Calculated properties

We ran r2SCAN meta-GGA on hexagonal V3Se4 (space group P63/m) and found that its total magnetic moment per atom is 0.0 Bohr magnetons per atom.
When Y7Rh6Sn23 (space group P-3m1) is calculated with r2SCAN meta-GGA, the mean Bader charge on yttrium atoms is 1.60 e, the mean Bader charge on rhodium atoms is -1.13 e and the mean Bader charge on tin atoms is -0.19 e.